First-principles data

Ga6 Ni1 Sr1 (P4/mmm) / r²SCAN / interband imaginary permittivity ε″ at 0.5 eV: 61 / interband imaginary permittivity ε″ at 0.75 eV: 50 / interband imaginary permittivity ε″ at 1 eV: 35 / interband imaginary permittivity ε″ at 1.25 eV: 22 / interband imaginary permittivity ε″ at 1.5 eV: 17 / interband imaginary permittivity ε″ at 2 eV: 21
Rb3La2PuO6 (C2/m) / r2SCAN+U / volume per atom: 19.4 Å3/atom